SnZnNiMn6 in No. 44
functional: DFT (r2SCAN)
formation energy from the elements: -0.08 eV atom⁻¹

AlNiMn in No. 99
functional: DFT (r2SCAN)
formation energy from the elements: -0.43 eV atom⁻¹